We ran r²SCAN on a neutral vacancy on the scandium sublattice in HfSc2Mg (space group P4/mmm, #123) (supercell size: 48 atoms) and found that its average outward breathing displacement of the defect's nearest neighbours is -0.003 Å and its largest displacement of a host atom is 0.093 Å. When a neutral copper antisite on the tantalum site in TaCuSrS4 (space group P21/m, #11) (supercell size: 28 atoms) is calculated with PBEsol, the average outward breathing displacement of the defect's nearest neighbours is -0.097 Å and the largest displacement of a host atom is 0.238 Å. We ran r²SCAN on a neutral scandium antisite on the tellurium site in Sc2SbTe (space group R3m, #160) (supercell size: 28 atoms) and found that its average outward breathing displacement of the defect's nearest neighbours is 0.188 Å and its largest displacement of a host atom is 0.387 Å. We ran r²SCAN on a neutral Sc-on-Ru antisite (site 2 of 3) in Sc4VRu5 (space group P4/mmm) (40-atom cell) (remark: doubtful: the result may have an error that comes from the set-up or the analysis) and found that its average outward breathing displacement of the defect's nearest neighbours is 0.040 Å. We ran r²SCAN on a neutral vacancy on the cobalt sublattice in CoFe3 (space group Cmmm, #65) (supercell size: 32 atoms) and found that its average outward breathing displacement of the defect's nearest neighbours is -0.086 Å and its largest displacement of a host atom is 0.090 Å. We ran HSE06 on a neutral vacancy on the oxygen sublattice (site 2 of 5) in NbTaY6O14 (space group C2/m, #12) (supercell size: 44 atoms) (remark: doubtful: the result may have an error that comes from the set-up or the analysis) and found that its average outward breathing displacement of the defect's nearest neighbours is 0.279 Å. We ran r²SCAN on a neutral vacancy on the thorium sublattice in ThS2 (space group Fm-3m, #225) (supercell size: 48 atoms) and found that its average outward breathing displacement of the defect's nearest neighbours is -0.001 Å and its largest displacement of a host atom is 0.029 Å. We ran r²SCAN on a neutral vacancy on the rhodium sublattice in In2PtRhBa (space group P4/nmm, #129) (supercell size: 30 atoms) and found that its average outward breathing displacement of the defect's nearest neighbours is -0.075 Å and its largest displacement of a host atom is 0.113 Å.